DFT results

At the GGA-PBEsol level, cubic perovskite CaSnO₃ shows a lowest zone-centre optic mode frequency (negative when imaginary) of -140.7 cm^-1, a mean electronic dielectric constant ε∞ of 4.179, an isotropically averaged refractive index n(λ → ∞) of 2.044 and a birefringence (ne − no) of 0.000.

At the PET-MAD-S 1.6 (machine-learned potential) level, ordered In₀.₇₅Al₀.₂₅Sb (R3m, rhombohedral) shows a lowest zone-centre optic mode frequency (negative when imaginary) of 30.49 cm^-1.

According to HSE, Rh₂Pt (Immm, orthorhombic) has a lowest zone-centre optic mode frequency (negative when imaginary) of 128.9 cm^-1.

According to PET-OMat-S (machine-learned potential), SrPd₂In (P6₃/mmc, hexagonal) ([11-20] axis strained by +1%, remaining dimensions unchanged) has a lowest zone-centre optic mode frequency (negative when imaginary) of 37.11 cm^-1.

At the r2SCAN+D3(BJ) level, monoclinic As₂Se₃ (P2₁/c, monoclinic) ((010)-plane biaxial strain: +1.5%) shows a lowest zone-centre optic mode frequency (negative when imaginary) of 19.34 cm^-1.

According to PET-OMat-S (machine-learned potential), CrGa (Cmcm, orthorhombic) (remark: doubtful: it relaxed to a cell whose proportions differ from the given one's by over 8%) has a lowest zone-centre optic mode frequency (negative when imaginary) of 60.61 cm^-1.

According to r²SCAN, HfS (I4₁md, tetragonal) ((001)-plane biaxial strain: -1%) has a lowest zone-centre optic mode frequency (negative when imaginary) of 126.3 cm^-1.

At the GGA-PBEsol level, TiCoPtGa (I-4m2, tetragonal) (at p = 8 GPa) shows a lowest zone-centre optic mode frequency (negative when imaginary) of 143.2 cm^-1.

According to GGA-PBEsol, Mg₃TaN₃ (Cmcm, orthorhombic) ((100)-plane biaxial strain: +1%) has a lowest zone-centre optic mode frequency (negative when imaginary) of 29.34 cm^-1.

According to GGA-PBEsol, NaGeAs (P3m1, trigonal) has a lowest zone-centre optic mode frequency (negative when imaginary) of 92.19 cm^-1.

According to GGA-PBEsol, FeMo₂Mn (F-43m, cubic) has a lowest zone-centre optic mode frequency (negative when imaginary) of 194.6 cm^-1.

At the GGA-PBEsol level, LaAgNiZn (R3m, rhombohedral) shows a lowest zone-centre optic mode frequency (negative when imaginary) of 92.23 cm^-1, a phonon-limited in-plane resistivity ρab at 300 K of 19.14 micro-ohm cm, a ρph(300 K) along c of 51.21 micro-ohm cm, an electron-phonon coupling parameter of 0.423 and an electron MFP at 300 K of 5.909 nm.